a-SiO2 (4.1 OH/nm²), GaCl3 adsorbed on a full inhibitor layer of (dimethylamino)trimethylsilane (bound by SiMe3(NMe2) + H* → SiC3H9* + C2H7N; 2.8 per nm²), less one molecule per cell,, surface cell area 1.45 nm² by transition-state theory on r2SCAN+rVV10 (remark: not checked against measurements; one patch of a glass that a learned potential made; the slab has a lower form; with estimated vibrations) → kB T² d ln k_des/dT for molecular desorption at 250 °C 1.12 eV, base-10 logarithm of the Arrhenius A factor for non-dissociative desorption in s⁻¹ at 250 °C 17.9, log10 of the rate coefficient for molecular desorption in s⁻¹ at 150 °C 4.5, log10 of the rate coefficient for molecular desorption in s⁻¹ at 250 °C 7.1, log10 of the rate coefficient for molecular desorption in s⁻¹ at 350 °C 8.8
bare copper(111), reaction HfI4 → HfI3* + I* at a full inhibitor layer of butylphosphonic acid (bound by BuPO3H2 → PC4H10O3* + ½ H2; 5.4 per nm²), less one molecule per cell,, 1.48 nm² supercell, gas pressure 10 Pa by transition-state theory on r2SCAN+rVV10 (remark: not checked against measurements; a lower path may exist; from a constrained structure, not a true saddle; the inhibitors move aside, over an unknown barrier; the reference layer relaxed to a lower form; the top may be a constrained point on the way into the layer; with estimated vibrations) → log10 of the pre-exponential factor for the reaction from the adsorbed state in s⁻¹ at 250 °C 12.1, log10 of the forward rate constant from the adsorbed state (s⁻¹) at 250 °C -8.4
a-HfO2 (6.7 OH/nm²), tetrakis(dimethylamido)hafnium adsorbed on a full inhibitor layer of p-toluidine (bound by toluidine + OH* → C7H8N* + H2O; 4.2 per nm²), less one molecule per cell,, 1.19 nm² supercell, gas pressure 10 Pa by transition-state theory on r2SCAN+rVV10 (remark: not checked against measurements; one patch of a glass that a learned potential made; with estimated vibrations) → base-10 logarithm of the equilibrium fractional coverage of the intact adsorbate at 250 °C, without reactions -7.0
TiN(100) (clean surface), reaction Y(MeCp)3 → C18H20Y* + H* (by C-H scission, with the H going to the surface's N; Y(MeCp)3 = tris(methylcyclopentadienyl)yttrium), 1.16 nm² supercell, gas pressure 10 Pa by transition-state theory on r2SCAN+rVV10 (remark: this method missed its lab check on sticking probabilities; with estimated vibrations) → log10 of the pre-exponential factor for the reaction from the adsorbed state in s⁻¹ at 250 °C 11.7, log10 of the forward rate constant from the adsorbed state (s⁻¹) at 250 °C 1.9
bare ruthenium(0001), reaction Ru(tmm)(CO)3 → C7H5O3Ru* + H* (by C-H scission; Ru(tmm)(CO)3 = tricarbonyl(trimethylenemethane)ruthenium) at a full inhibitor layer of imidazole (bound by imidazole → C3H3N2* + ½ H2; 4.4 per nm²), 1.57 nm² supercell, gas pressure 10 Pa by transition-state theory on optB88-vdW//r2SCAN+rVV10 (remark: not checked against measurements; from a constrained structure, not a true saddle; the inhibitors move aside, over an unknown barrier; the top may be a constrained point on the way into the layer; with estimated vibrations) → log10 of the forward rate constant from the adsorbed state (s⁻¹) at 250 °C 1.4, log10(k_rev/s⁻¹) at 250 °C 5.7, log10 of the reaction probability at 250 °C -9.7
bare tungsten(110), reaction [C4H7O]* + Mo(cht)(CO)3 → [C4H7O]Mo(cht)(CO)2* + CO (Mo(cht)(CO)3 = tricarbonyl(cycloheptatriene)molybdenum) at a full inhibitor layer of butanal (bound by butanal → C4H7O* + ½ H2; 4.0 per nm²), surface cell area 1.48 nm² by r2SCAN+rVV10 (remark: a spectator ligand has slipped on or left its metal; an unconfirmed saddle) → transition-state Bader charge of the reacting O atom -1.20 e, transition-state Bader charge of the reacting Mo atom 1.45 e, transition-state Bader charge of the reacting C atom 0.19 e